DFT results

Task: estimate the ωB97M-V//ωB97X-D3(BJ) result for the gas-phase electron-impact dissociative ionization Fe(CO)3(OH2) + e⁻ → H2O⁺ + Fe(CO)3 + 2e⁻ (remark: not checked against measurements).
Answer: 0 K thermochemical limit for the reaction 13.23 eV

Task: estimate the PBE0-D3(BJ)//ωB97X-D3(BJ) result for the gas-phase dissociative electron attachment e⁻ + AlH(NMe3) → AlH⁻ + NMe3 (remark: not checked against measurements).
Answer: 0 K thermochemical limit for the reaction 0.43 eV

Q: What does r²SCAN-D4//ωB97X-D3(BJ) give for the gas-phase dissociative electron attachment e⁻ + Rh(EtCp)(CO) → Rh(CO) + EtCp⁻ (remark: not checked against measurements; a ground state's spin is unsure)?
A: The 0 K thermochemical limit for the reaction is 1.49 eV.

Q: What does r²SCAN-D4//ωB97X-D3(BJ) give for the dissociation of an isolated IrF2Cl2 molecule into IrF2Cl and Cl⁻ upon capture of a free electron (remark: not checked against measurements)?
A: The 0 K thermochemical limit for the reaction is -0.54 eV.

Task: estimate the r²SCAN-D4//ωB97X-D3(BJ) result for fragmentation of a free LaF molecule into the La⁻ anion and atomic fluorine upon electron capture (remark: not checked against measurements; an atom's spin-orbit lowering may be too small).
Answer: 0 K thermochemical limit for the reaction 6.20 eV

Task: estimate the CCSD(T)//ωB97X-D3(BJ) result for the gas-phase ion-pair formation e⁻ + Ru(chd) → Ru⁻ + chd⁺ + e⁻ (chd: 1,3-cyclohexadiene) (remark: not checked against measurements; some of this molecule's thresholds have a large triples correction; an atom's spin-orbit lowering may be too small).
Answer: 0 K thermochemical limit for the reaction 9.72 eV

Q: What does PBE0-D3(BJ)//ωB97X-D3(BJ) give for the gas-phase dissociative electron attachment e⁻ + SnCl2(NH2) → SnCl2 + NH2⁻ (remark: not checked against measurements)?
A: The 0 K thermochemical limit for the reaction is 0.74 eV.

Q: What does PBE0-D3(BJ)//ωB97X-D3(BJ) give for the gas-phase dissociative ionization e⁻ + CH2=CMeCOOMe → CH3C(CH2)CO2⁺ (as loosely held pieces) + CH3 + 2 e⁻ (parent molecule: methyl methacrylate)?
A: The 0 K thermochemical limit for the reaction is 12.64 eV.

Q: What does CCSD(T)//ωB97X-D3(BJ) give for the gas-phase dissociative electron attachment e⁻ + SbEtCl2 → SbEtCl + Cl⁻ (remark: not checked against measurements)?
A: The 0 K thermochemical limit for the reaction is -0.07 eV.

Task: estimate the CCSD(T)//ωB97X-D3(BJ) result for the gas-phase ion-pair formation e⁻ + NiHCl → NiCl⁺ + H⁻ + e⁻ (remark: not checked against measurements).
Answer: 0 K thermochemical limit for the reaction 10.92 eV

Task: estimate the ωB97M-V//ωB97X-D3(BJ) result for the gas-phase dissociative electron attachment e⁻ + TiMeF2 → TiF2 + CH3⁻ (remark: not checked against measurements).
Answer: 0 K thermochemical limit for the reaction 2.72 eV

Task: estimate the PBE0-D3(BJ)//ωB97X-D3(BJ) result for the gas-phase dissociative electron attachment e⁻ + MoCl(PMe3) → MoCl⁻ + PMe3 (remark: not checked against measurements; a ground state's spin is unsure).
Answer: 0 K thermochemical limit for the reaction 0.61 eV